{"formula": "TiSiC2", "sg": "P-4m2", "case": "at 15 GPa", "xc": "DFT (PBEsol)", "calculated direct band gap [eV]": 0.334}